DFT results

Calculations on orthorhombic Sr3PtAlIn2Sn2 [Amm2, orthorhombic] with r2SCAN-L yield a calculated band gap of 0.00 eV.